Simulation summary

crystal, space group, theory, result
LaCo2SiP, "I4mm, #107", r2SCAN, 3p-projected electron count per Si site in the occupied bands 2.9; Si 3p-band center vs. E_F (occupied states) -3.44 eV; 3p-projected electron count per P site in the occupied bands 3.7; P 3p-band center vs. E_F (occupied states) -4.40 eV
Tl2AcNp3O12, "C2/m, #12", r²SCAN+U, 6s-projected electron count per Tl site in the occupied bands 1.8; mean energy of the filled thallium 6s states measured from the valence band edge -2.69 eV; 6p-projected electron count per Tl site in the occupied bands 0.4; mean energy of the filled thallium 6p states measured from the valence band edge -2.53 eV; 6d-projected electron count per Ac site in the occupied bands 0.9; mean energy of the filled actinium 6d states measured from the valence band edge -2.86 eV
Mg2NiGe2, "C2/m, #12", r2SCAN, first-neighbor distance r(Ni–Ge) 2.33 angstrom; first-neighbor distance r(Mg–Ge) 2.76 angstrom
Sr2RhIrO8, "P-1, #2", HSE06, computed E_g 1.0 eV
Sc3Ru4Ga, "P4/mmm, #123", r2SCAN, λ_dip (reflectance) 570 nm; reflectance at the local minimum of the reflection spectrum 35 %
PrOs4B4, "P4_2/n, #86", r2SCAN, N(E_F) including spin-orbit coupling 0.67 per eV per atom
C32H28Co3N6O10, P-1, r²SCAN+rVV10, single-crystal elastic constant C11 39.0 GPa; single-crystal elastic constant C12 16.8 GPa; single-crystal elastic constant C13 20.9 GPa; single-crystal elastic constant C22 49.5 GPa; single-crystal elastic constant C23 20.2 GPa; single-crystal elastic constant C33 25.9 GPa
Hf3VIn2C2, P3m1, r2SCAN, d ln M/d ln V 4.01; bulk modulus B 131 GPa